DFT results

Within r2SCAN+rVV10//rev-vdW-DF2, the reaction Mo(NH3)P(PF3)2* → MoP(PF3)2* + NH3* on Mo/N-terminated β-Mo2N(001) (remark: this method puts whole depositions too far uphill; the program warned about an electronic state) is found to have a ΔE<sub>r</sub> (each adsorbed species calculated separately) of 0.31 eV. gaseous Hf(NMe2)3(NSi2H6) (name: tris(dimethylamido)(disilylamido)hafnium) was studied in r2SCAN-D4//ωB97X-D3(BJ) (remark: not checked against measurements; the ion is at best metastable), where its EA (adiabatic) equals -0.17 eV and its vertical detachment energy (VDE) of the anion equals 1.05 eV. Within ωB97X-D3(BJ), the product complex of the gas-phase silylation RuF5 + Si2Cl6 → Ru(SiCl3)F4 + SiCl3F (quartet) is found to have a Si–F distance (bond formed in the reaction) of 1.58 Å and a Si-F MBO (bond formed on reaction) of 1.14. Within r2SCAN meta-GGA, a F<sub>i</sub>-Sr<sub>Hf</sub> pair in monoclinic HfO<sub>2</sub> (net charge -3 e) (remark: such values missed their lab check, which had only other elements) is found to have an initial-state Hf 4f BE shift vs. pristine bulk (one atom, 2.8 Å from defect center) of -0.64 eV and an initial-state Hf 4f BE shift vs. pristine bulk (one atom, 3.2 Å from defect center) of -0.37 eV.